Sc3ZrTi2Co6 (Cmmm); GGA-PBEsol; alloy formation enthalpy from the P4/mmm parent compounds ScTiCo2 and ScZrCo2: 9.345 meV/atom; VRH Poisson's ratio: 0.311; v_L (polycrystal): 5.824 km/s; v_t (polycrystal): 3.052 km/s; Debye temperature Θ_D from the average sound velocity: 419.7 K